Computed values

DFT-LDA run on Al2NP in P3m1, (11-20) surface, 5.2 Å film finished: theoretical band-gap energy = 1.36 eV
GLLB-SC run on cubic boron nitride finished: theoretical band-gap energy = 6.63 eV; vs expt.: band gap 6.1 eV (cubic)